Calculated properties

According to r²SCAN, a Zn atom (bonded to 3 O; to 4 O without the defect; 2.34 Å from the defect) at an O vacancy holding two H (charge 0; as two H on metals; the missing O was bonded to 2 In, 1 Ga and 1 Zn; nearest metals Ga at 1.8 Å, In at 2.2 Å, In at 2.3 Å, Zn at 2.3 Å and In at 3.6 Å) in amorphous InGaZnO₄ quenched at 270 K/ps (remark: not checked against measurements; a learned potential made the glass; with the core hole its sign may differ) has an initial-state Zn 1s binding-energy shift (relative to its element's mean in the defect-free film) of 0.93 eV and an initial-state Zn 1s binding-energy shift (relative to the same atom without the defect) of 0.88 eV.